DFT results

reaction Ru(CH2CHCHCH2)(PhEt)(g) → Ru(s) + PhEt(g) + CH2CHCHCH2(g), PhEt: ethylbenzene by RPBE//rev-vdW-DF2 (remark: this method missed its lab check, putting depositions too far uphill) -> ZPE-uncorrected reaction energy (electronic energies only) -1.07 eV, reaction free energy at 200 °C with each gas at 1 bar -2.04 eV, reaction free energy at 300 °C with each gas at 1 bar -2.23 eV, reaction free energy at 400 °C with each gas at 1 bar -2.42 eV
reaction Ir(MeCp)(chd)(g) + 3/16 chd(g) → Ir(s) + cyclo[C(CH2)CHCHCHCH](g) + C6H6(g) + 9/8 CH4(g), chd: 1,3-cyclohexadiene by RPBE//rev-vdW-DF2 (remark: this method missed its lab check, putting depositions too far uphill) -> ZPE-uncorrected reaction energy (electronic energies only) -0.95 eV, reaction free energy at 200 °C with each gas at 1 bar -2.54 eV, reaction free energy at 300 °C with each gas at 1 bar -2.84 eV, reaction free energy at 400 °C with each gas at 1 bar -3.14 eV
reaction Mo(N(CH3)2)4(g) + 16/3 O3(g) → Mo(s) + 8 CO2(g) + 12 H2(g) + 2 N2(g) by RPBE//rev-vdW-DF2 (remark: this method missed its lab check, putting depositions too far uphill) -> ZPE-uncorrected reaction energy (electronic energies only) -37.23 eV, reaction free energy at 200 °C with each gas at 1 bar -48.76 eV, reaction free energy at 300 °C with each gas at 1 bar -50.71 eV, reaction free energy at 400 °C with each gas at 1 bar -52.68 eV
the reaction Rh(cod)Cp(g) + 69/2 O3(g) → Rh(s) + 13 CO2(g) + 69/2 O2(g) + 17/2 H2O(g), cod: 1,5-cyclooctadiene by rev-vdW-DF2 (remark: this method missed its lab check, putting depositions too far uphill) -> ZPE-uncorrected reaction energy (electronic energies only) -117.10 eV, reaction free energy at 200 °C with each gas at 1 bar -130.92 eV, reaction free energy at 300 °C with each gas at 1 bar -133.93 eV, reaction free energy at 400 °C with each gas at 1 bar -136.86 eV